Computed values

* Ag4AlGa2InS8 (space group C2/m): HSE06 hybrid DFT calculated band-gap energy 1.8 eV